- amorphous InGaZnO4 (a-InGaZnO4), O atom (neighbours Ga at 2.03 Å (which has 6 O), In at 2.12 Å (5 O), In at 2.18 Å (6 O), In at 2.50 Å (6 O)), non-defective cell, melt-quench realization 4, spectrum broadened by 1 eV, photon energies calibrated using the experimental ZnO peak: r²SCAN with half a core hole (remark: not checked against measurements; a learned potential made the glass) peak cross-section of the O K-edge absorption (1st of 4 peaks) 0.96 Mb, peak cross-section of the O K-edge absorption (2nd of 4 peaks) 0.97 Mb, peak cross-section of the O K-edge absorption (3rd of 4 peaks) 0.92 Mb, peak cross-section of the O K-edge absorption (4th of 4 peaks) 0.36 Mb
- amorphous multicomponent oxide with In, Ga and Zn cations in a mole ratio of 2:2:1, O atom (neighbours Ga at 1.86 Å (which has 4 O), Zn at 2.01 Å (4 O), In at 2.11 Å (6 O)), non-defective cell, melt-quench realization 2, spectrum broadened by 1 eV, photon energies calibrated using the experimental ZnO peak: LAK with a full core hole on r²SCAN geometries (remark: not checked against measurements; a learned potential made the glass) peak cross-section of the O K-edge absorption (1st of 3 peaks) 0.97 Mb, peak cross-section of the O K-edge absorption (2nd of 3 peaks) 0.91 Mb, peak cross-section of the O K-edge absorption (3rd of 3 peaks) 0.71 Mb
- amorphous In-Ga oxide (In:Ga = 1:1), O atom (of a hydroxyl; neighbours In at 2.13 Å (which has 6 O), In at 2.16 Å (5 O), Ga at 2.28 Å (6 O); H at 0.985 Å; 0.99 Å from the defect) at interstitial H (charge +1; as a hydroxyl; nearest metals In at 2.6 Å, Ga at 2.8 Å, In at 2.8 Å, Ga at 3.0 Å and Ga at 3.0 Å), 1 eV broadening, energy scale calibrated to ZnO's measured peak: LAK with a full core hole on r²SCAN geometries (remark: not checked against measurements; a learned potential made the glass) peak cross-section of the O K-edge absorption (1st of 4 peaks) 0.78 Mb, peak cross-section of the O K-edge absorption (2nd of 4 peaks) 1.05 Mb, peak cross-section of the O K-edge absorption (3rd of 4 peaks) 1.14 Mb, peak cross-section of the O K-edge absorption (4th of 4 peaks) 0.42 Mb
- amorphous In-Ga-Zn oxide (In:Ga:Zn = 10:1:1), O atom (neighbours In at 2.17 Å (which has 6 O), In at 2.18 Å (5 O), In at 2.33 Å (7 O), In at 2.59 Å (6 O)), defect-free, quenched sample 2, 1 eV broadening, energy scale calibrated to ZnO's measured peak: r²SCAN with half a core hole (remark: not checked against measurements; a learned potential made the glass) peak cross-section of the O K-edge absorption (1st of 3 peaks) 1.31 Mb, peak cross-section of the O K-edge absorption (2nd of 3 peaks) 0.92 Mb, peak cross-section of the O K-edge absorption (3rd of 3 peaks) 0.64 Mb